At the PBEsol level, a (001) slab of orthorhombic Ge1 Nb1 Pt1 (Pnma, no. 62) (15.0-Å-thick slab) shows an E_surf of 2.04 J m-2. According to PET-OMat-S+D3(BJ) (machine-learned potential), a (010) slab of monoclinic Hg2 Mg1 Te3 (Cc, no. 9) (6.9-Å-thick slab) has an E_surf of 0.38 J m-2. At the PBEsol+D3 level, a (100) slab of tetragonal B1 In2 P3 (I-4m2, no. 119) (7.5-Å-thick slab) (remark: doubtful: it includes the strain energy of another functional's geometry) shows an E_surf of 0.79 J m-2. According to HISS, a (11-20) slab of rhombohedral Cd1 Pb2 Sn1 Te4 (R3m, no. 160) (8.9-Å-thick slab) (remark: doubtful: it includes the strain energy of another functional's geometry) has an E_surf of 0.16 J m-2. At the PET-OMAD-S (machine-learned potential) level, a (100) slab of tetragonal Hg2 Mg3 Se5 (I-4m2, no. 119) (8.5-Å-thick slab) shows an E_surf of 0.34 J m-2. At the MACE-MPA-0 (machine-learned potential) level, the (10-10) surface of Zr3PdAu2Zn3 (P-62m) (12.9 Å film) shows an E_surf of 1.61 J m-2. At the HSE06 level, a (100) slab of tetragonal Ag1 Al1 Cd2 S4 (I-42m, no. 121) (11.5-Å-thick slab) shows an E_surf of 0.63 J m-2. According to MACE-MPA-0 (machine-learned potential), a (001) slab of tetragonal Co4 Ge6 Ti1 (I-42m, no. 121) (12.7-Å-thick slab) has an E_surf of 1.37 J m-2. According to SG4, a (11-20) slab of trigonal Cu1 Ir4 Ru1 W2 (P3m1, no. 156) (6.8-Å-thick slab) (remark: doubtful: it includes the strain energy of another functional's geometry) has an E_surf of 3.46 J m-2. At the vdW-DF-cx level, a (110) slab of B1 InAs (8.0-Å-thick slab) (remark: doubtful: it includes the strain energy of another functional's geometry) shows an E_surf of 0.71 J m-2. Experimentally, InAs (F-43m) has a surface energy of 0.43 J/m² (single crystal, (110) face, indentation). According to r2SCAN, a (100) slab of tetragonal C2 Ta1 Zr1 (P4/nmm, no. 129) (9.6-Å-thick slab) has an E_surf of 3.33 J m-2. According to LDA, a (110) slab of tetragonal Cr1 Ta3 (P4/mmm, no. 123) (8.9-Å-thick slab) (remark: doubtful: it includes the strain energy of another functional's geometry) has an E_surf of 2.73 J m-2. At the LDA level, a (11-20) slab of rhombohedral Br3 K1 (R-3m, no. 166) (10.6-Å-thick slab) (remark: doubtful: it includes the strain energy of another functional's geometry) shows an E_surf of 0.10 J m-2. At the PET-OMAD-S (machine-learned potential) level, a (110) slab of tetragonal Al4 Au1 Sc5 (P4/mmm, no. 123) (7.1-Å-thick slab) shows an E_surf of 1.39 J m-2. According to HSE06, a (100) slab of tetragonal Ca1 O2 Y2 (I4/mmm, no. 139) (9.7-Å-thick slab) (remark: doubtful: it includes the strain energy of another functional's geometry) has an E_surf of 0.77 J m-2. At the TM level, the (110) surface of Sc3BiTe2 (I4/mmm) (5.8 Å film) (remark: doubtful: it includes the strain energy of another functional's geometry) shows an E_surf of 0.43 J m-2. According to HSE06, a (110) slab of tetragonal Nb4 Ru5 Zn1 (P4/mmm, no. 123) (8.9-Å-thick slab) (remark: doubtful: it includes the strain energy of another functional's geometry) has an E_surf of 2.14 J m-2. At the r²SCAN+rVV10 level, a (10-10) slab of trigonal Mn1 Ni1 Se2 (P-3m1, no. 164) (6.3-Å-thick slab) (remark: doubtful: it includes the strain energy of another functional's geometry) shows an E_surf of 0.63 J m-2. At the PBEsol level, a (11-20) slab of hexagonal Cs1 Rb1 Se4 Y2 (P-6m2, no. 187) (6.3-Å-thick slab) shows an E_surf of 0.61 J m-2. According to HSE06, a (110) slab of tetragonal Al1 Bi1 Pt2 Zr2 (I-42d, no. 122) (8.9-Å-thick slab) (remark: doubtful: it includes the strain energy of another functional's geometry) has an E_surf of 1.75 J m-2. According to BEEF-vdW, a (110) slab of tetragonal Ni1 Sc3 Zn2 (P4/mmm, no. 123) (9.1-Å-thick slab) (remark: doubtful: it includes the strain energy of another functional's geometry) has an E_surf of 1.32 J m-2. At the SOGGA level, the (10-10) surface of CaScSe2 (R-3m) (4.5 Å film) (remark: doubtful: it includes the strain energy of another functional's geometry) shows an E_surf of 0.89 J m-2. According to HSE06, the (100) surface of TaVMo (P4/nmm) (4.7 Å film) (remark: doubtful: it includes the strain energy of another functional's geometry) has an E_surf of 3.12 J m-2. According to PBEsol, a (10-10) slab of trigonal Ba2 In1 Pt4 Sn1 (P-3m1, no. 164) (4.0-Å-thick slab) has an E_surf of 1.09 J m-2. According to HSEsol, a (001) slab of tetragonal Au1 I4 K5 (I4/mmm, no. 139) (17.3-Å-thick slab) (remark: doubtful: it includes the strain energy of another functional's geometry) has an E_surf of 0.10 J m-2. At the PBEsol level, a (11-20) slab of rhombohedral Co3 Cu1 Ru1 (R3m, no. 160) (7.6-Å-thick slab) shows an E_surf of 2.60 J m-2. At the r2SCAN level, a (010) slab of triclinic Cu1 Nb1 O3 (P-1, no. 2) (4.5-Å-thick slab) shows an E_surf of 0.65 J m-2. At the PBEsol level, a (11-20) slab of rhombohedral N2 Y3 (R-3m, no. 166) (5.2-Å-thick slab) shows an E_surf of 1.61 J m-2. According to PBEsol, the (101) surface of PtAuSn4 (P4/mmm) (3.8 Å film) has an E_surf of 0.58 J m-2. According to PBEsol, a (11-20) slab of rhombohedral Co3 Ni1 Pd3 (R3m, no. 160) (3.9-Å-thick slab) has an E_surf of 2.21 J m-2. At the HSE06 level, a (001) slab of monoclinic Ba1 In1 Pd1 (C2/m, no. 12) (5.7-Å-thick slab) (remark: doubtful: it includes the strain energy of another functional's geometry) shows an E_surf of 0.40 J m-2. At the PBEsol level, the (11-20) surface of HfZrAsP (R3m) (3.7 Å film) shows an E_surf of 1.68 J m-2.